DFT results

| Crystal | Symmetry | Case | Method | Change in the relaxation volume on pairing [Å³] | Largest displacement of a host atom [Å] | Bader charge of W [e] | Shortest W-Cu distance [Å] | Displacement of W off the lattice site [Å] | Bader charge of Cl [e] |
|---|---|---|---|---|---|---|---|---|---|
| Cu | Fm-3m | W-Cl pair (W on Cu's site and Cl on Cu's site), 108-site supercell, 4.92 Å apart, on lattice sites 5.05 Å apart, sharing 1 host neighbour | r²SCAN | 0.2 | 0.11 | 0.57 | 2.51 | 0.02 | -0.60 |